{"formula": "Nb₈Au", "sg": "I4/mmm", "xc": "r²SCAN", "lowest optical-branch frequency at the BZ center (negative for an imaginary mode) [cm-1]": 99.01}
{"formula": "hexagonal Fe₃Sn", "case": "[11̄00] axis strained uniaxially by -1%", "xc": "GGA-PBEsol", "lowest optical-branch frequency at the BZ center (negative for an imaginary mode) [cm-1]": 109.6}
{"formula": "SiS2", "sg": "P3221", "case": "at 3 GPa", "xc": "PET-OMAD-S (machine-learned potential)", "lowest optical-branch frequency at the BZ center (negative for an imaginary mode) [cm-1]": 75.00}
{"formula": "Mg₃S₂Se", "sg": "Immm", "xc": "GGA-PBEsol", "lowest optical-branch frequency at the BZ center (negative for an imaginary mode) [cm-1]": 121.3, "κl,avg (300 K) [W m⁻¹ K⁻¹]": 7.112, "orientation-averaged phonon thermal conductivity at 300 K for isotopically pure material [W m⁻¹ K⁻¹]": 7.270}
{"formula": "Pd4Al3", "sg": "Immm", "xc": "r²SCAN", "lowest optical-branch frequency at the BZ center (negative for an imaginary mode) [cm-1]": 51.52}
{"formula": "Ti₃RhAl₃Sn₂", "sg": "P6̄2m", "xc": "GGA-PBEsol", "lowest optical-branch frequency at the BZ center (negative for an imaginary mode) [cm-1]": 58.63}
{"formula": "AlNbO₄", "sg": "I4̄m2", "xc": "r²SCAN", "lowest optical-branch frequency at the BZ center (negative for an imaginary mode) [cm-1]": 177.7}
{"formula": "Cs₂AgInCl₆ double perovskite", "sg": "Fm3̄m", "xc": "r²SCAN", "lowest optical-branch frequency at the BZ center (negative for an imaginary mode) [cm-1]": 47.24, "κl,avg (300 K) [W m⁻¹ K⁻¹]": 0.594, "orientation-averaged phonon thermal conductivity at 300 K for isotopically pure material [W m⁻¹ K⁻¹]": 0.596}
{"formula": "TlSbCl6", "sg": "C2/m", "xc": "r²SCAN", "lowest optical-branch frequency at the BZ center (negative for an imaginary mode) [cm-1]": 18.73, "ε∞ (isotropic average)": 3.104, "mean long-wavelength refractive index": 1.762}
{"formula": "InGa4As2Sb3", "sg": "R3m", "case": "+1.5% uniaxial strain along [0001], other dimensions held", "xc": "GGA-PBEsol", "lowest optical-branch frequency at the BZ center (negative for an imaginary mode) [cm-1]": 32.49}
{"formula": "Lu₂Se₃", "sg": "C2/c", "xc": "GGA-PBEsol", "lowest optical-branch frequency at the BZ center (negative for an imaginary mode) [cm-1]": 54.56}
{"formula": "LaCuOTe", "sg": "P4/nmm", "xc": "GGA-PBEsol", "lowest optical-branch frequency at the BZ center (negative for an imaginary mode) [cm-1]": 23.79}
{"formula": "GaAl₂Sb₃", "sg": "I4̄m2", "case": "1.5 GPa", "xc": "r²SCAN", "lowest optical-branch frequency at the BZ center (negative for an imaginary mode) [cm-1]": 60.46, "κl,avg (300 K) [W m⁻¹ K⁻¹]": 42.23, "lattice contribution to the thermal conductivity normal to the c axis at 300 K [W m⁻¹ K⁻¹]": 44.48, "orientation-averaged phonon thermal conductivity at 300 K for isotopically pure material [W m⁻¹ K⁻¹]": 43.20}
{"formula": "Ga₂AlP₂As", "sg": "P3̄m1", "xc": "HSE", "lowest optical-branch frequency at the BZ center (negative for an imaginary mode) [cm-1]": 62.70}
{"formula": "LaAuIn₅", "sg": "P4/mmm", "xc": "SevenNet-l3i5 (machine-learned potential)", "lowest optical-branch frequency at the BZ center (negative for an imaginary mode) [cm-1]": 34.83}
{"formula": "Fe4Sn3", "sg": "I4/mmm", "xc": "GGA-PBEsol", "lowest optical-branch frequency at the BZ center (negative for an imaginary mode) [cm-1]": 35.08}
{"formula": "K₂HfCl₄Br₂", "sg": "I4/m", "case": "at the lattice parameters of Rb₂HfCl₄Br₂", "xc": "r2SCAN+D3(BJ)-ATM", "lowest optical-branch frequency at the BZ center (negative for an imaginary mode) [cm-1]": 28.57, "ε∞ (isotropic average)": 2.842, "mean long-wavelength refractive index": 1.686, "birefringence n∥ − n⊥ relative to the optic axis": 0.045}
{"formula": "Al₂PSb", "sg": "R3m", "case": "(101̄0) plane strained biaxially by -4.5%", "xc": "GGA-PBEsol", "lowest optical-branch frequency at the BZ center (negative for an imaginary mode) [cm-1]": 49.11, "κl,avg (300 K) [W m⁻¹ K⁻¹]": 21.40, "lattice contribution to the thermal conductivity normal to the c axis at 300 K [W m⁻¹ K⁻¹]": 23.83, "c-axis lattice thermal conductivity at 300 K [W m⁻¹ K⁻¹]": 16.53, "orientation-averaged phonon thermal conductivity at 300 K for isotopically pure material [W m⁻¹ K⁻¹]": 21.60}
{"formula": "VNi₂Zn", "sg": "P4/mmm", "xc": "GGA-PBEsol", "lowest optical-branch frequency at the BZ center (negative for an imaginary mode) [cm-1]": 154.2}
{"formula": "BaCu2Al", "sg": "R-3m", "case": "+2.25% uniaxial strain along [0001]", "xc": "PET-MAD-S 1.6 (machine-learned potential)", "lowest optical-branch frequency at the BZ center (negative for an imaginary mode) [cm-1]": 50.59}
{"formula": "Ca₂CuO₂F₂", "sg": "I4/mmm", "xc": "LDA", "lowest optical-branch frequency at the BZ center (negative for an imaginary mode) [cm-1]": -112.5}
{"formula": "Sc4ZrC4", "sg": "I4/m", "xc": "GGA-PBEsol", "lowest optical-branch frequency at the BZ center (negative for an imaginary mode) [cm-1]": 179.6, "phonon-limited in-plane resistivity ρab at 300 K [μΩ cm]": 77.76, "c-axis ρe-ph at 300 K [μΩ cm]": 42.56, "e-ph coupling constant": 0.581, "electron mean free path λ (300 K) [nm]": 2.691}
{"formula": "InAlSb₂", "sg": "P4̄m2", "xc": "HSE", "lowest optical-branch frequency at the BZ center (negative for an imaginary mode) [cm-1]": 41.24}
{"formula": "InAlSSe", "sg": "Pm", "xc": "rVV10", "lowest optical-branch frequency at the BZ center (negative for an imaginary mode) [cm-1]": 47.75}
{"formula": "Cd₃SnS₄", "sg": "P4/mmm", "xc": "PET-OMAD-S (machine-learned potential)", "lowest optical-branch frequency at the BZ center (negative for an imaginary mode) [cm-1]": 41.94}
{"formula": "Al₄P₂AsSb", "sg": "Pmm2", "case": "0.5 GPa", "xc": "GGA-PBEsol", "lowest optical-branch frequency at the BZ center (negative for an imaginary mode) [cm-1]": 66.36, "κl,avg (300 K) [W m⁻¹ K⁻¹]": 28.35, "orientation-averaged phonon thermal conductivity at 300 K for isotopically pure material [W m⁻¹ K⁻¹]": 28.74}
{"formula": "CdZn3O4", "sg": "P-4m2", "case": "-1% uniaxial strain along [001]", "xc": "r²SCAN", "lowest optical-branch frequency at the BZ center (negative for an imaginary mode) [cm-1]": 65.08}
{"formula": "Mg₂CdZnS₄", "sg": "Amm2", "xc": "r²SCAN", "lowest optical-branch frequency at the BZ center (negative for an imaginary mode) [cm-1]": 51.17, "κl,avg (300 K) [W m⁻¹ K⁻¹]": 9.479, "orientation-averaged phonon thermal conductivity at 300 K for isotopically pure material [W m⁻¹ K⁻¹]": 9.810}
{"formula": "SrCaTi₂O₆", "sg": "Imm2", "xc": "MACE-MPA-0 (machine-learned potential)", "lowest optical-branch frequency at the BZ center (negative for an imaginary mode) [cm-1]": -79.65}
{"formula": "MgCdZn₂", "sg": "I4/mmm", "case": "at the lattice parameters of MgAuZn₂", "xc": "GGA-PBEsol", "lowest optical-branch frequency at the BZ center (negative for an imaginary mode) [cm-1]": 132.6}
{"formula": "alpha-ZnP₂", "case": "uniaxial [001] strain of -2.25%, laterally clamped", "xc": "GGA-PBEsol", "lowest optical-branch frequency at the BZ center (negative for an imaginary mode) [cm-1]": 57.32}
{"formula": "Ag₂InGaTe₄", "sg": "I4̄2m", "xc": "PET-OMat-S (machine-learned potential)", "lowest optical-branch frequency at the BZ center (negative for an imaginary mode) [cm-1]": 33.89}